## (2×2)-O/Ru(0001) (0.25 ML, hcp hollow), Ru atom (in C6H8Ru; bonded to 4 C, and to O and 3 Ru of the surface) of reacted (benzene)(1,3-cyclohexadiene)ruthenium (split into C6H8Ru (on O and Ru) and C6H6 (with no bond to the surface)), coverage 0.99 per nm²
PBEsol ΔSCF on r2SCAN+rVV10 geometries results
remark: not checked against measurements; other products may be lower; less sure for a transition metal in a compound
core-level Ru 3d5/2 binding-energy shift (relative to Ru bonded to 10 C in gaseous Ru(C6H6)(chd), after adding the adsorbate-free surface's work function): -0.40 eV